First-principles data

## MnReGa2Si2 (manganese rhenium gallium silicide) (space group No. 74)
PET-OMat-S (machine-learned potential) results
polycrystalline transverse sound velocity: 3.588 km s⁻¹
θ_D from elastic constants: 498.4 K

## Li4Ba2Ca2SbAs3 (space group No. 8)
MACE-MPA-0 (machine-learned potential) results
polycrystalline transverse sound velocity: 2.475 km s⁻¹
θ_D from elastic constants: 280.2 K

## Rb2MnGeS4 (space group No. 121)
PBEsol results
polycrystalline transverse sound velocity: 1.991 km s⁻¹
θ_D from elastic constants: 226.6 K

## Sr4SeTeS2 (space group No. 65)
PET-OMat-S (machine-learned potential) results
polycrystalline transverse sound velocity: 2.541 km s⁻¹
θ_D from elastic constants: 265.8 K

## LiTiNO (space group No. 59)
PBEsol results
polycrystalline transverse sound velocity: 5.335 km s⁻¹
θ_D from elastic constants: 844.6 K

## ordered Sr0.25Ca0.75O (space group No. 215)
MACE-MPA-0 (machine-learned potential) results
polycrystalline transverse sound velocity: 2.854 km s⁻¹
θ_D from elastic constants: 354.8 K

## NiPtTe10 (space group C2/m)
PET-OMat-S (machine-learned potential) results
polycrystalline transverse sound velocity: 1.521 km s⁻¹
θ_D from elastic constants: 162.1 K

## Ti4PdPt3Ge4 (titanium palladium platinum germanide) (space group No. 215)
PET-OMat-S (machine-learned potential) results
polycrystalline transverse sound velocity: 2.475 km s⁻¹
θ_D from elastic constants: 316.5 K